First-principles data

single Mo adatom on graphene with its in-plane lattice constant expanded by 3% in both directions; r2SCAN+rVV10 (remark: this method missed its lab check on barriers; functionals disagree on its spin); hopping diffusion barrier in the easiest direction: 0.005 eV
gaseous Cu(nacnac)(NCMe), name: (acetonitrile)(N,N'-dimethyl-2,4-pentanediiminato)copper; B2GP-PLYP-D3(BJ)//ωB97X-D3(BJ) (remark: not checked against measurements; the ion may have a lower form; the ion is at best metastable; a dipole-bound anion wouldn't show in this basis); adiabatic electron affinity: -0.46 eV
non-crystalline In-Zn oxide of metal composition In:Zn = 1:1, H atom (neighbours Zn at 1.58 Å (which has 3 O), Zn at 1.88 Å (2 O); nearest O at 2.79 and 2.97 Å) at an O vacancy holding one H (charge -1; as H on metal; the missing O was bonded to 1 In and 2 Zn; nearest metals Zn at 1.8 Å, In at 2.4 Å, Zn at 2.4 Å, In at 3.4 Å and Zn at 3.7 Å); HSE06 on r2SCAN geometries (remark: such values missed their lab check, which had only other elements; a learned potential made the glass; it may ionize in a larger cell; metals trap two of the electrons, and in HSE06 such forms are almost never as stable as charge +1); quadrupole coupling C_Q of ²H: 0.057 MHz; field-gradient asymmetry η: 0.55
clean (111) surface of Al, reaction C5H5* → C5H4* + H* (ligand's decomposition on a metal; following CpH → C5H5* + H), 1.10 nm² supercell; RPBE//r2SCAN+rVV10 (remark: not checked against measurements); reaction energy: 0.99 eV; reaction energy (to the product, at the best site found): 0.94 eV
bare (001) surface of monoclinic HfO<sub>2</sub>, O atom (bonded to H and C, and to Hf of the surface; donating an H bond to O) of intact adsorbed iPrOH, adsorption density 0.95 nm⁻²; HSE06 ΔSCF on r2SCAN+rVV10 geometries (remark: its lab check passed, but had no case like this; the surface is metastable, as it has a lower form; at best metastable, as a reacted form is lower; a bond of the surface opens); core-level O 1s binding energy (from the vacuum level of the adsorbate-free surface, calibrated to one measured line): 538.88 eV; core-level O 1s binding-energy shift (relative to the substrate's own line): 2.84 eV
glassy Ga<sub>2</sub>O<sub>3</sub>, Ga atom (bonded to 4 O at 1.82 to 1.86 Å) (the higher in coupling of 2 such), pristine structure from quench run 8; LAK on r2SCAN geometries (remark: such values missed their lab check; a learned potential made the glass); quadrupole coupling C_Q of ⁷¹Ga: -11.5 MHz
wurtzite gallium nitride, Fe<sub>Ga</sub>-Cd<sub>Ga</sub> associate, lowest-energy structure taken separately for each charge; DFT (r2SCAN) (remark: not checked against measurements); lowest principal value of the elastic dipole (positive if it expands the crystal) (charge -1, Fermi level at the valence band top): 10.7 eV; middle principal value of the elastic dipole (positive if it expands the crystal) (charge -1, Fermi level at the valence band top): 10.8 eV; highest principal value of the elastic dipole (positive if it expands the crystal) (charge -1, Fermi level at the valence band top): 12.7 eV
4H-silicon carbide in P6<sub>3</sub>mc, Si<sub>C</sub>-Mg<sub>Si</sub> associate, 4H polytype, charge -1, C3v symmetry, local vibrational mode: the 2nd highest of 4, mostly of atoms other than the defect's Mg, 2-fold degenerate, in a phonon gap; DFT (r2SCAN); share of the mode's kinetic energy (on a Si 2.62 Å from the defect's Mg, the lower in share of 2 such): 0.04; share of the mode's kinetic energy (on the defect's Mg): 0.03
aqueous cleavage of the Si-O bond of Si(CH<sub>2</sub>OH)(OH)<sub>2</sub>-OSiH<sub>3</sub> (a cluster model of a low-k film or a silane's monolayer) by water, in neat water with 3 additional explicit waters, associative route; PBE0-D3(BJ)/SMD//B3LYP-D4 (remark: this method missed its lab check); Gibbs energy barrier at 25 °C (largest rise from the reactants or any minimum reached first): 73.6 kJ/mol; log10 of the Eyring rate per bond in s⁻¹ (25 °C, in pure water): -0.1
a-InGaZnO (In:Ga:Zn = 1:4:1), Ga atom (bonded to 5 O; to 4 O without the defect; 2.54 Å from the defect) (the higher in coupling of 2 such) at interstitial H (charge -1; as a hydroxyl; nearest metals Ga at 2.4 Å, Zn at 2.4 Å, Ga at 2.5 Å, Ga at 2.5 Å and In at 2.8 Å); DFT (r2SCAN) (remark: such values missed their lab check; a learned potential made the glass; metals trap two of the electrons, and in HSE06 such forms are almost never as stable as charge +1); quadrupole coupling C_Q of ⁷¹Ga: 25.9 MHz; field-gradient asymmetry η: 0.77
bare bixbyite Y2O3(111), reaction YCl3(DME)* + 3 H* (on O) → Y vacancy holding 3 H + YCl3(DME)(g) (DME = 1,2-dimethoxyethane) at a top Y atom (originally bonded to 5 O), 1.94 nm² cell; HSE06-D3(BJ)//r2SCAN+rVV10 (remark: not checked against measurements; a state may be metastable); desorption energy of the etch product: 6.63 eV
hydrogen-passivated Si(100)-2×1 surface with one H bonded to each dimer Si atom, reaction Si-H* + TaCl5 → Si-Cl* + TaHCl4 (ligand's swap with surface hydrogen), cell area 1.18 nm²; HSE06-D3(BJ)//r2SCAN+rVV10 (remark: not checked against measurements); adsorption energy before reaction (negative if bound): -1.00 eV; reaction energy (from the separated reactants to the separated products): 0.23 eV; reaction energy (from the separated reactants to the adsorbed products, before desorption): -0.37 eV; desorption energy of the gaseous product: 0.60 eV